a C dangling bond (backed by three C) with added H near the interface of SiO2 on diamond(111), 0.9 Å into the diamond from interface 1
functional: r2SCAN
remark: one site in one model; shallow levels aren't counted; a lower structure may be missing
stable charge across the gap of diamond: 0.00 e